Calculated properties

clean TiN(100), reaction Y(MeCp)3 → Y(MeCp)2* + MeCp* (Y(MeCp)3 = tris(methylcyclopentadienyl)yttrium) at a full inhibitor layer of butanethiol (bound by BuSH → C4H9S* + ½ H2; 5.6 per nm²), less one molecule per cell,, cell footprint 1.78 nm², gas pressure set to 10 Pa; transition-state theory on rev-vdW-DF2//r2SCAN+rVV10 (remark: not checked against measurements; a surface atom is drawn up, over an unknown barrier; from a constrained structure, not a true saddle; its electronic state is in doubt; the reference layer relaxed to a lower form; with estimated vibrations); log10 of the rate constant of the reaction from the adsorbed state in s⁻¹ (250 °C): -64.5
amorphous HfO2 surface bearing 6.7 OH groups per nm², reaction O-[C6H11]* + MoO2Cl2 → O-MoOCl2(O[C6H11])* at a full inhibitor layer of 3-hexyne (bound by hexyne + H* → C6H11*; 2.5 per nm²), less one molecule per cell,, cell footprint 1.19 nm², gas pressure set to 10 Pa; transition-state theory on optB88-vdW//r2SCAN+rVV10 (remark: not checked against measurements; from a constrained structure, not a true saddle; one patch of a glass that a learned potential made; with estimated vibrations); log10 of the rate constant of the reaction from the adsorbed state in s⁻¹ (400 °C): 0.8